When Pt₃CuRuTa (#160) is calculated with PBEsol (remark: doubtful: the cell and its end members may not have kept one structure), the TaRuCu₄–TaRuPt₄ mixing energy (F4̄3m endmembers as reference) is -88.1 meV/atom.